First-principles data

[r2SCAN with HSE06 band edges] bixbyite Dy2O3, As interstitial (As_i) (remark: a lower state may be missing; a further charge may be stable): highest stable charge = 5 e, lowest stable charge = -3 e
[r2SCAN] O-site F in amorphous In-Zn mixed oxide ([In]:[Zn] = 1:5), charge +1, as a fluoride ion, with F bonded to Zn at 2.10 Å, In at 2.34 Å, Zn at 2.37 Å (remark: a learned potential made the glass): highest harmonic wavenumber of the defect's atoms, with the host held = 256 cm-1, Bader charge of that F = -0.81 e
[rev-vdW-DF2] Hf(OtBu)4 adsorbed on bare Cu(111), coverage 0.67 per nm², intact: shortest bond from adsorbate Hf to surface Cu = 2.98 Å
[r2SCAN+rVV10] freestanding (-111)-oriented monoclinic HfO2 (P21/c) thin film with a thickness of 6 cation layers, bare, doped with 1 N for O and 1 F for O per 44 Å² cell, dopants in the middle layers (remark: not checked against measurements; the k-mesh can miss a band edge): ionisation energy (face with the higher vacuum level) = 6.84 eV, ionisation energy (face with the lower vacuum level) = 6.72 eV, electron affinity (face with the higher vacuum level) = 2.73 eV, electron affinity (face with the lower vacuum level) = 2.60 eV, calculated band gap (counting any surface states) = 4.11 eV
[TASK on r2SCAN geometries] Si (Fd-3m) with Al on 1.85% of the Si sites (9.2×10²⁰ cm⁻³), periodic array of neutral dopants, at the undoped r2SCAN lattice, no spin-orbit coupling (remark: not checked against measurements): shift of the valence band edge on doping (aligned at the host's cores) = 0.176 eV, spectral weight kept by the valence band edge = 90 %, share of the valence band edge on Al = 4.4 %, shift of the conduction band edge on doping (aligned at the host's cores) = 0.071 eV, spectral weight kept by the conduction band edge = 98 %, share of the conduction band edge on Al = 1.2 %
[harmonic transition-state theory on r2SCAN+rVV10//rev-vdW-DF2] AlH3Br* + TiBr3* → TiHBr3* + AlH2Br* on Al3Ti(110) (Al termination) (remark: the same calculation in rev-vdW-DF2 missed its lab check on barriers; may include the slab's own magnetism; the program warned about an electronic state; no saddle was found on the path): log10 of the forward rate constant in s⁻¹ (200 °C, per site at unit coverages) = 9.1, log10 of the forward rate constant in s⁻¹ (300 °C, per site at unit coverages) = 9.8, log10 of the forward rate constant in s⁻¹ (400 °C, per site at unit coverages) = 10.3
[rev-vdW-DF2] dissociation of adsorbed SiH3OH into adsorbed SiH2OH and H on W(110) (remark: this method missed its lab check; it probably has a faster way to split): activation barrier from the adsorbed reactant = 0.03 eV, energy of the transition state relative to the gas-phase reactant = -2.80 eV
[rev-vdW-DF2//r2SCAN+rVV10] β-Si3N4(10-10) with surface group densities of 4.5 nm⁻² for NH2 and 4.5 nm⁻² for NH, etch step (*N)3Si(NH2) + HF(g) → (*N)3SiF + NH3(g) (HF replacing NH2), 1.32 nm² cell (remark: not checked against measurements): adsorption energy before reaction (negative if bound) = -0.85 eV, reaction energy (from the separated reactants to the separated products) = -0.92 eV, reaction energy (from the separated reactants to the separated products, at the best site found) = -1.03 eV, reaction energy (from the separated reactants to the adsorbed products, before desorption) = -1.32 eV, desorption energy of the gaseous product = 0.40 eV
[r2SCAN+rVV10] a-Al2O3 (7.2 OH/nm²), reaction O-H* + Ru(EtCp)2 → O-Ru(EtCp)* + EtCpH (Ru(EtCp)2 = bis(ethylcyclopentadienyl)ruthenium) at a full inhibitor layer of acetylacetone (enol) (bound by Hacac + OH* → C5H7O2* + H2O; 3.6 per nm²), 1.11 nm² cell (remark: not checked against measurements; from a constrained structure, not a true saddle; one patch of a glass that a learned potential made; the slab has a lower form): transition-state energy (relative to the separated reactants) = 3.98 eV, shift of the transition-state energy by the inhibitor (inhibited less uninhibited surface, each at its best site) = 3.11 eV
[RPBE] intermetallic Al3Sc in No. 221, Ar replacing Al (Ar_Al) (remark: not checked against measurements): formation energy relative to that of Ar's most stable site (extreme Al-rich limit, where a native defect costs no energy) = 1.72 eV, formation energy relative to that of Ar's most stable site (extreme Sc-rich limit, where a native defect costs no energy) = 0.00 eV, formation energy relative to that of Ar's most stable site (chemical potentials midway between their two extremes) = 0.24 eV
[ωB97M-V/SMD//B3LYP-D4] the aqueous cleavage of the In-As bond of In(OH)2(H2O)-AsH2 (a cluster model of InAs) by water (helped by NH3), 3 further explicit waters, etchant at 1 mol/L, a path on which the metal first binds the new group (remark: this method missed its lab check; the change with temperature is unreliable; the metal has fewer neighbors than in many solids, so may react far more easily than its film; the metal may hold too few waters; ωB97M-V's barriers on metals are below measured ones): Gibbs energy barrier at 80 °C (largest rise from the reactants or any minimum reached first) = 110.8 kJ/mol, log10 of the Eyring rate per bond in s⁻¹ (80 °C, 1 mol/L of etchant) = -3.5
[rev-vdW-DF2] Hf/N-terminated HfN(100) with adsorbed HfI2 (remark: this method missed its lab check): formation energy (against Hf(s), HI(g) and H2(g)) = -4.14 eV
[r2SCAN] O_i in a-In-Ga-Zn-O (In:Ga:Zn = 2:1:3), at a site where it rests at charge 0 as a peroxide ion, with O bonded to Zn at 1.95 Å, Zn at 2.13 Å, In at 2.24 Å, and O bonded to Zn at 2.02 Å, Ga at 2.16 Å, Zn at 2.47 Å, Fermi level at the conduction band minimum, against ½O2 (remark: a learned potential made the glass; not checked against measurements, and a related check on crystals missed; a single hole may be bound too weakly; one site in one model; a lower form of another sort isn't counted): formation energy (charge -1) = 0.64 eV
[RPBE] a single Ir adatom on bare C54-TiSi2(001), including any reaction with the surface (remark: the same calculation in r2SCAN+rVV10 missed its lab check; may include a change of the surface itself; it reacts with the surface, and a lower structure may well be missing; the thin slab distorts; the surface is metastable, as it has a lower form): binding energy against the free atom (positive if bound) = 7.54 eV
[r2SCAN-D4//ωB97X-D3(BJ)] splitting of a free CHFBrI molecule into neutral CHBrI and F fragments (remark: not checked against measurements): bond dissociation energy at 0 K = 4.40 eV
[ωB97X-D3(BJ)] gaseous SnS⁺, doublet, cation of: tin monosulfide: zero-point energy = 0.026 eV, harmonic wavenumber = 420 cm-1
[HSE06 ΔSCF on r2SCAN+rVV10 geometries] α-cristobalite SiO2(101) surface with 4.9 single silanol groups per nm², C atom (in C6H20HfN3O3Sn; bonded to 3 H and N; one of 6 alike) of the adsorbed product of the step Hf-O-H* + Sn(NMe2)4 → Hf-O-Sn(NMe2)3* + HNMe2 (earlier: HfCl4 binds at O-H and loses Cl as HCl, then H2O replaces the grafted group's Cl with OH, releasing HCl (three times)), coverage 0.61 per nm² (remark: its lab check passed, but had no case like this; the product may have lower forms): core-level C 1s binding energy (from the vacuum level of the adsorbate-free surface, calibrated to one measured line) = 291.44 eV
[DD-r2SCAN] 4H-SiC, As–F defect pair (As_Si–F_C), in its lowest form at each charge (remark: not checked against measurements): relaxation volume (charge +2, Fermi level at the valence band top) = 7.3 Å³, relaxation volume (charge +2, Fermi level at the conduction band bottom) = 8.2 Å³, slope of the formation energy with tensile biaxial strain in the (001) plane (charge +2, Fermi level at the valence band top) = -308 meV/%, slope of the formation energy with tensile strain under uniaxial stress along [100] (charge +2, Fermi level at the valence band top, minimum over orientations) = -166 meV/%, slope of the formation energy with tensile strain under uniaxial stress along [100] (charge +2, Fermi level at the valence band top, maximum over orientations) = -36 meV/%
[transition-state theory on HSE06-D3(BJ)//r2SCAN+rVV10] Cu2O(100) surface bearing 5.6 bridging OH groups per nm², representing the native oxide of copper, MoOCl4 adsorbed, 1.43 nm² cell (remark: not checked against measurements; an electron probably moves on adsorption; its electronic state is in doubt): Arrhenius activation energy of molecular desorption (250 °C) = 2.67 eV, log10 of the rate constant of molecular desorption in s⁻¹ (150 °C) = -14.8, log10 of the rate constant of molecular desorption in s⁻¹ (250 °C) = -8.6, log10 of the rate constant of molecular desorption in s⁻¹ (350 °C) = -4.5, log10 of the rate constant of molecular desorption in s⁻¹ (450 °C) = -1.6
[PBEsol] wurtzite AlN with Ca on 8.33% of the cation sites and Si on 8.33% of the cation sites, (0001) film at -1% biaxial strain, one quasi-random Al40Ca4Si4N48 cell (remark: the same calculation in HSE06 missed its lab check): calculated band gap (counting any defect levels) = 3.03 eV
[LAK on r2SCAN geometries] amorphous InGaZnO4 (cooled at 3 K/ps), O atom (of a hydroxyl; neighbours Zn at 1.97 Å (which has 4 O), Zn at 2.05 Å (4 O), In at 2.23 Å (6 O); H at 0.988 Å; 0.99 Å from the defect) at interstitial H (charge +1; as a hydroxyl; nearest metals In at 2.3 Å, Zn at 2.4 Å, Zn at 2.4 Å, Ga at 2.7 Å and In at 2.8 Å) (remark: such values missed their lab check; a learned potential made the glass; includes a lasting rearrangement of the glass): quadrupole coupling C_Q of ¹⁷O = -4.89 MHz, field-gradient asymmetry η = 0.17
[PBE0-D3(BJ)//ωB97X-D3(BJ)] gas-phase dissociative electron attachment e⁻ + Zr(CF3)(OMe)3 → Zr(OMe)3⁻ + CF3 (remark: not checked against measurements): thermochemical threshold energy at 0 K = 2.87 eV
[r2SCAN on r2SCAN+rVV10 geometries] bare Ru(0001), C atom (bonded to 3 H and O; one of 4 alike) of intact adsorbed Hf(OMe)4, coverage 0.99 per nm²: Bader charge of C (ground state) = 0.55 e, range of the initial-state C 1s shifts over the like atoms (highest less lowest) = 0.36 eV
[PBEsol] zinc-blende GaP, Si–vacancy defect pair (Si_Ga–V_Ga), in the lowest form on its migration path (remark: not checked against measurements): lowest principal value of the elastic dipole (positive if it expands the crystal) (charge -2, Fermi level at the valence band top) = -11.7 eV, middle principal value of the elastic dipole (positive if it expands the crystal) (charge -2, Fermi level at the valence band top) = -11.1 eV, highest principal value of the elastic dipole (positive if it expands the crystal) (charge -2, Fermi level at the valence band top) = -10.1 eV